BaCuSe2O6 (C2/c) / r²SCAN+U (remark: without scattering by spins) / lattice thermal conductivity along the a axis at 300 K from the Boltzmann transport equation with r2SCAN+U: 1.11 W/(m K) / lattice thermal conductivity along the b axis at 300 K (BTE, r2SCAN+U): 1.99 W/(m K) / phonon thermal conductivity in the c direction at 300 K from the BTE with r2SCAN+U force constants: 1.55 W/(m K) / largest eigenvalue of κ_lat (r2SCAN+U, phonon BTE, T = 300 K): 1.99 W/(m K) / average lattice thermal conductivity of the isotopically pure crystal at 300 K (BTE, r2SCAN+U): 1.55 W/(m K)
BeRh (Pm-3m) / PBEsol / calculated band-gap energy: 0.0 eV
Fe3Pd13 (Amm2) / r2SCAN / modulus of rigidity: 61 GPa / Young's modulus (Y): 164 GPa
ordered In0.5Ga1.5O3(100) (Cm) / r2SCAN / γ_surf: 0.6 J/m2
Bi5InNa2(112) (I4/mmm) / r²SCAN+rVV10 / γ_surf: 0.4 J/m2
MgSrLiSiN3 (C2/m) / r2SCAN / κph,a (300 K, r2SCAN BTE): 8.16 W/(m K) / b-axis lattice thermal conductivity at 300 K from the Boltzmann transport equation with r2SCAN: 6.26 W/(m K) / lattice thermal conductivity along the c axis at 300 K (BTE, r2SCAN): 7.09 W/(m K) / phonon mean free path at 50% cumulative lattice thermal conductivity at 300 K (BTE, r2SCAN): 38.3 nm / isotopically pure average lattice thermal conductivity at 300 K (r2SCAN, BTE): 7.30 W/(m K) / 4-phonon to total scattering rate ratio for heat-carrying modes (phonon BTE, r2SCAN, 300 K): 5.1 %
Mn2LaSr3O8 (Amm2) / r2SCAN (remark: the magnetic order is undecided) / net magnetization: 0.5 μB per atom
LaWN3 (R3c) / r2SCAN / ΔEf: -1.2 eV/atom
Sc2Ba2O5 (Pbam) / Boltzmann equation in r²SCAN / off-diagonal fraction κOD/κL at 300 K (BTE, r2SCAN): 10.80 % / lattice thermal conductivity anisotropy κ_max/κ_min at 300 K (r2SCAN): 1.24 / minimum over directions of the r2SCAN lattice thermal conductivity (LTC) at 300 K: 3.84 W/(m K) / mean fractional phonon linewidth ⟨Γ/ω⟩ at T = 300 K from r²SCAN: 2.5 % / r2SCAN BTE lattice thermal conductivity at 300 K, averaged over x, y and z: 4.18 W/(m K)
Rb3NaTe2 (Ibam), (010) surface / r2SCAN / valence band maximum below the vacuum level: 3.5 eV
AuY5Se4 (I4/m) / r²SCAN+rVV10 / ΔEf: -1.9 eV/atom
ordered CdSe0.75S0.25(110) (Pmn21) / r²SCAN+rVV10 / γ_surf: 0.5 J/m2